compound & system & functional & distance between Cl and its nearest In neighbour [Å] & Cl–In stretching force constant for the nearest In atom [eV/Å²] & Cl–In distance to the 2nd nearest In atom [Å] & k$_{stretch}$(Cl–In) for the 2nd closest In atom to Cl [eV/Å²] & distance between Cl and its 3rd closest In neighbor [Å] & Cl–In stretching force constant for the 3rd nearest In atom [eV/Å²] \\
\hline
bixbyite In$_{2}$O$_{3}$ & $\mathrm{Cl_{O}}$ center, net charge +1 e & DFT (r2SCAN) & 2.41 & 7.7 & 2.50 & 5.0 & 2.53 & 4.4 \\